Task: estimate the r²SCAN ΔSCF result for the mean line of the regular O atoms 3 to 5.5 Å from the metal in the orthorhombic Hf0.5Zr0.5O2 in a stack of TiN(111)/o-Hf₀.₅Zr₀.₅O₂/TiN(111) capacitor (remark: one small model of the interface; the oxide's binding energies are probably too high).
Answer: O 1s BE (vs. EF, calibrated to one measured line) 531.57 eV